Computed values

Compound  Case  Method  Remark  Result
gaseous Ni(C2H4)(CO)2⁺  doublet, cation of: dicarbonyl(ethylene)nickel  ωB97X-D3(BJ)  -  Hirshfeld charge on Ni 0.26 e; net charge on the bound ethylene molecule from Hirshfeld population analysis 0.31 e; Hirshfeld charge per carbonyl ligand 0.21 e; Ni Hirshfeld spin population 0.93; Hirshfeld spin population on the ethylene ligand 0.02; Hirshfeld spin per CO 0.03
gaseous NiI  name: nickel monoiodide  ωB97X-D3(BJ)  -  Hirshfeld charge on Ni 0.27 e; Hirshfeld charge on I -0.27 e; Ni Hirshfeld spin population 1.01; I Hirshfeld spin population -0.01
gaseous Ni(PF3)3  name: tris(trifluorophosphine)nickel  ωB97X-D3(BJ)  -  Hirshfeld charge on Ni -0.19 e; Hirshfeld charge on each trifluorophosphine ligand 0.07 e
gaseous Ni(CO)2(SMe2)⁻  doublet, anion of: dicarbonyl(dimethyl sulfide)nickel  ωB97X-D3(BJ)  more diffuse functions might bind the anion more  Hirshfeld charge on Ni -0.28 e; Hirshfeld charge per carbonyl ligand -0.36 e; Hirshfeld charge on the dimethyl sulfide ligand 0.01 e; Ni Hirshfeld spin population 0.13; Hirshfeld spin per CO 0.37; Hirshfeld spin population on the dimethyl sulfide ligand 0.12
gaseous NiOF⁻  triplet, anion of: fluorooxonickel  ωB97X-D3(BJ)  -  Hirshfeld charge on Ni 0.00 e; Hirshfeld charge on O -0.57 e; Hirshfeld charge on F -0.43 e; Ni Hirshfeld spin population 1.33; O Hirshfeld spin population 0.60; F Hirshfeld spin population 0.07
gaseous Ni(CO)3(OH2)  name: aquatricarbonylnickel  ωB97X-D3(BJ)  -  Hirshfeld charge on Ni -0.06 e; lowest Hirshfeld charge on any carbonyl ligand -0.05 e; most positive stockholder (Hirshfeld) charge on a single carbon monoxide ligand -0.03 e; Hirshfeld charge on the aqua ligand 0.18 e
gaseous Ni(MeCp)(allyl)⁺  doublet, rearranged, cation of: (allyl)(methylcyclopentadienyl)nickel  ωB97X-D3(BJ)  -  Hirshfeld charge on Ni 0.30 e; Ni Hirshfeld spin population 0.93
gaseous Ni(OH)(Me-amd)⁻  doublet, anion of: (N,N'-dimethylacetamidinato)(hydroxo)nickel  ωB97X-D3(BJ)  -  Hirshfeld charge on Ni -0.04 e; Hirshfeld charge on the OH ligand -0.45 e; Hirshfeld charge on the N,N'-dimethylacetamidinato ligand -0.51 e; Ni Hirshfeld spin population 0.93; Hirshfeld spin population of the OH ligand 0.04; Hirshfeld spin population on the N,N'-dimethylacetamidinato ligand 0.03
gaseous Ni(CO)(PMe3)  name: carbonyl(trimethylphosphine)nickel  ωB97X-D3(BJ)  -  Hirshfeld charge on Ni -0.20 e; Hirshfeld fragment charge of CO -0.09 e; Hirshfeld charge on the trimethylphosphine ligand 0.29 e
gaseous Ni(C2H4)⁻  doublet, anion of: (ethylene)nickel  ωB97X-D3(BJ)  more diffuse functions might bind the anion more  Hirshfeld charge on Ni -0.55 e; net charge on the bound ethylene molecule from Hirshfeld population analysis -0.45 e; Ni Hirshfeld spin population 0.93; Hirshfeld spin population on the ethylene ligand 0.07
gaseous NiH2  name: nickel dihydride  ωB97X-D3(BJ)  a ground state's spin is unsure  Hirshfeld charge on Ni 0.28 e; Hirshfeld atomic charge of each H -0.14 e; Ni Hirshfeld spin population 1.77; spin population (Hirshfeld) of each hydrogen atom 0.12
gaseous Ni(OAc)2⁺  doublet, cation of: bis(acetato)nickel  ωB97X-D3(BJ)  -  Hirshfeld charge on Ni 0.65 e; Hirshfeld charge on each acetato ligand 0.18 e; Ni Hirshfeld spin population 1.06; Hirshfeld spin population on each acetato ligand -0.03
gaseous Ni(PF3)2  name: bis(trifluorophosphine)nickel  ωB97X-D3(BJ)  -  Hirshfeld charge on Ni -0.07 e; Hirshfeld charge on each trifluorophosphine ligand 0.04 e
gaseous Ni(C2H4)⁺  doublet, cation of: (ethylene)nickel  ωB97X-D3(BJ)  -  Hirshfeld charge on Ni 0.65 e; net charge on the bound ethylene molecule from Hirshfeld population analysis 0.35 e; Ni Hirshfeld spin population 0.99; Hirshfeld spin population on the ethylene ligand 0.01
gaseous Ni(EtCp)F  name: (ethylcyclopentadienyl)fluoronickel  ωB97X-D3(BJ)  -  Hirshfeld charge on Ni 0.33 e; Hirshfeld partial charge on the C5H4Et ligand 0.03 e; Hirshfeld charge on F -0.35 e; Ni Hirshfeld spin population 1.51; Hirshfeld spin population on the ethylcyclopentadienyl ligand 0.36; F Hirshfeld spin population 0.13
gaseous Ni(CO)3(OH2)⁻  doublet, in loosely held pieces, anion of: aquatricarbonylnickel  ωB97X-D3(BJ)  -  Hirshfeld charge on Ni -0.20 e; Ni Hirshfeld spin population 0.10
gaseous Ni(CO)4  name: tetracarbonylnickel  ωB97X-D3(BJ)  -  Hirshfeld charge on Ni -0.06 e; Hirshfeld charge per carbonyl ligand 0.01 e
gaseous NiI(NH2)⁺  doublet, rearranged, cation of: amidoiodonickel  ωB97X-D3(BJ)  a ground state's spin is unsure  Hirshfeld charge on Ni 0.45 e; Hirshfeld charge on I 0.36 e; Ni Hirshfeld spin population 0.93; I Hirshfeld spin population 0.04
gaseous NiO  name: nickel monoxide  ωB97X-D3(BJ)  -  Hirshfeld charge on Ni 0.34 e; Hirshfeld charge on O -0.34 e; Ni Hirshfeld spin population 1.14; O Hirshfeld spin population 0.86
gaseous Ni(CO)3(PF3)⁻  doublet, anion of: tricarbonyl(trifluorophosphine)nickel  ωB97X-D3(BJ)  -  Hirshfeld charge on Ni -0.15 e; Hirshfeld charge per carbonyl ligand -0.11 e; Hirshfeld (stockholder) charge on the trifluorophosphane ligand -0.56 e; Ni Hirshfeld spin population 0.03; Hirshfeld spin per CO 0.04; Hirshfeld spin population on the trifluorophosphine ligand 0.85
gaseous NiCl2(PH3)⁺  doublet, cation of: dichloro(phosphine)nickel  ωB97X-D3(BJ)  -  Hirshfeld charge on Ni 0.37 e; lowest Hirshfeld partial charge on any Cl atom -0.03 e; highest q_Hirshfeld among the Cl atoms -0.01 e; Hirshfeld charge on PH3 0.68 e; Ni Hirshfeld spin population 0.92; least positive Hirshfeld spin population of any chlorine atom 0.06
gaseous Ni(PF3)4⁺  doublet, cation of: tetrakis(trifluorophosphine)nickel  ωB97X-D3(BJ)  -  Hirshfeld charge on Ni -0.06 e; Hirshfeld charge on each trifluorophosphine ligand 0.27 e; Ni Hirshfeld spin population 0.89; lowest Hirshfeld spin population on one trifluorophosphine ligand 0.02; highest Hirshfeld spin population on one trifluorophosphine ligand 0.06
gaseous Ni(MeCp)(OH)  name: hydroxo(methylcyclopentadienyl)nickel  ωB97X-D3(BJ)  -  Hirshfeld charge on Ni 0.30 e; total Hirshfeld charge of the CH₃C₅H₄ fragment -0.03 e; Hirshfeld charge on the OH ligand -0.27 e; Ni Hirshfeld spin population 1.48; net spin on the CH₃C₅H₄ ligand in the Hirshfeld scheme 0.32; Hirshfeld spin population of the OH ligand 0.20
gaseous NiCl2(OMe2)⁺  doublet, cation of: dichloro(dimethyl ether)nickel  ωB97X-D3(BJ)  a ground state's spin is unsure  Hirshfeld charge on Ni 0.51 e; Hirshfeld atomic charge of each Cl 0.04 e; Hirshfeld charge on the dimethyl ether ligand 0.42 e; Ni Hirshfeld spin population 1.61; least positive Hirshfeld spin population of any chlorine atom -0.38; highest Hirshfeld atomic spin density on any Cl atom -0.31
gaseous Ni(MeCp)⁺  triplet, cation of: (methylcyclopentadienyl)nickel  ωB97X-D3(BJ)  a ground state's spin is unsure  Hirshfeld charge on Ni 0.57 e; total Hirshfeld charge of the CH₃C₅H₄ fragment 0.42 e; Ni Hirshfeld spin population 1.35; net spin on the CH₃C₅H₄ ligand in the Hirshfeld scheme 0.65
gaseous Ni(CNMe)  name: (methyl isocyanide)nickel  ωB97X-D3(BJ)  -  Hirshfeld charge on Ni -0.04 e; Hirshfeld charge on the methyl isocyanide ligand 0.04 e
gaseous Ni(dmap)2  name: bis(1-dimethylamino-2-propoxo)nickel  ωB97X-D3(BJ)  -  Hirshfeld charge on Ni 0.16 e; Hirshfeld charge on each 1-dimethylamino-2-propoxo ligand -0.08 e
gaseous NiCpF  name: (cyclopentadienyl)fluoronickel  ωB97X-D3(BJ)  -  Hirshfeld charge on Ni 0.37 e; charge on the Cp moiety from Hirshfeld population analysis -0.02 e; Hirshfeld charge on F -0.35 e; Ni Hirshfeld spin population 1.52; total Hirshfeld spin population of the C5H5 fragment 0.35; F Hirshfeld spin population 0.13
gaseous NiOF  name: fluorooxonickel  ωB97X-D3(BJ)  -  Hirshfeld charge on Ni 0.58 e; Hirshfeld charge on O -0.24 e; Hirshfeld charge on F -0.34 e; Ni Hirshfeld spin population 1.80; O Hirshfeld spin population 1.09; F Hirshfeld spin population 0.11
gaseous Ni(OH)⁺  triplet, cation of: hydroxonickel  ωB97X-D3(BJ)  -  Hirshfeld charge on Ni 0.97 e; Hirshfeld charge on the OH ligand 0.03 e; Ni Hirshfeld spin population 1.53; Hirshfeld spin population of the OH ligand 0.47
gaseous Ni(dmap)2⁻  doublet, anion of: bis(1-dimethylamino-2-propoxo)nickel  ωB97X-D3(BJ)  -  Hirshfeld charge on Ni 0.01 e; Hirshfeld charge on each 1-dimethylamino-2-propoxo ligand -0.51 e; Ni Hirshfeld spin population 0.91; Hirshfeld spin population on each 1-dimethylamino-2-propoxo ligand 0.05
gaseous NiI(NH2)  name: amidoiodonickel  ωB97X-D3(BJ)  -  Hirshfeld charge on Ni 0.35 e; Hirshfeld charge on I -0.27 e; Hirshfeld fragment charge of the amide (NH2) ligand -0.09 e; Ni Hirshfeld spin population 1.60; I Hirshfeld spin population 0.06; Hirshfeld spin population on the NH2 ligand 0.34